First-principles data

Within GGA-PBE, HgCo2S4 in Fd-3m is found to have a ρ_calc of 6.10 g/cm³, an energy relative to the most stable decomposition products of 16 meV per atom and a cohesive energy of 3.54 eV per atom.
Within r2SCAN+rVV10, Nb4Ru2C in P4/mmm is found to have an E_f of -0.33 eV per atom.